[r2SCAN+rVV10] KErMgCl6 [P-31c]: enthalpy of formation = -2.47 eV atom⁻¹